Computed values

- RbV(HPO₃)₂ (space group Cmc2₁): r2SCAN+U nearest-neighbour bond length d(H–P) 1.39 Å, nearest-neighbour bond length d(P–O) 1.52 Å, nearest-neighbour bond length d(V–O) 2.00 Å, nearest-neighbour bond length d(Rb–O) 3.02 Å
- Li3Ga(BO3)2 (space group P-1): r²SCAN nearest-neighbour bond length d(B–O) 1.34 Å, nearest-neighbour bond length d(Ga–O) 1.81 Å, nearest-neighbour bond length d(Li–O) 1.89 Å
- Mg(HSeO3)2 (space group P21/c): r²SCAN nearest-neighbour bond length d(H–O) 1.01 Å, nearest-neighbour bond length d(Se–O) 1.66 Å, nearest-neighbour bond length d(Mg–O) 2.05 Å
- BaCoF₆ (space group C2/m): r2SCAN+U nearest-neighbour bond length d(Co–F) 1.78 Å, nearest-neighbour bond length d(Ba–F) 2.78 Å
- Sr₂Bi₂O₅ (space group Pnma): r²SCAN nearest-neighbour bond length d(Bi–O) 2.05 Å, nearest-neighbour bond length d(Sr–O) 2.51 Å
- Co(VO)₂(PO₄)₂ (space group P2₁/c): r2SCAN+U nearest-neighbour bond length d(P–O) 1.52 Å, nearest-neighbour bond length d(V–O) 1.65 Å, nearest-neighbour bond length d(Co–O) 2.06 Å
- Y₂HfS₅ (space group Pnma): r²SCAN nearest-neighbour bond length d(Hf–S) 2.51 Å, nearest-neighbour bond length d(Y–S) 2.81 Å
- Ca2CuO2Cl2 (space group I4/mmm): r²SCAN nearest-neighbour bond length d(Cu–O) 1.92 Å, nearest-neighbour bond length d(Ca–O) 2.48 Å, nearest-neighbour bond length d(Cu–Cl) 2.76 Å
- Li6CoCl8 (space group Fm-3m): r2SCAN+U nearest-neighbour bond length d(Co–Cl) 2.46 Å, nearest-neighbour bond length d(Li–Cl) 2.56 Å
- LiGaRh₄O₈ (space group F-43m): r²SCAN nearest-neighbour bond length d(Ga–O) 1.90 Å, nearest-neighbour bond length d(Li–O) 2.00 Å, nearest-neighbour bond length d(Rh–O) 2.01 Å
- cerium scandate (space group Pnma): r2SCAN+U nearest-neighbour bond length d(Sc–O) 2.10 Å, nearest-neighbour bond length d(Ce–O) 2.35 Å
- (O2)SnF5 (space group C2): r2SCAN+rVV10 NN O–O separation 1.14 Å, nearest-neighbour bond length d(Sn–F) 1.92 Å